{"compound": "YLuAl2O6", "space_group": "#164", "method": "r2SCAN meta-GGA", "lowest q = 0 optical phonon frequency ν_opt (minus sign if imaginary) [cm-1]": 107.7}
{"compound": "NbSi4C5", "space_group": "#160", "method": "DFT (PBEsol)", "mean atomic volume [Å^3/atom]": 11.1}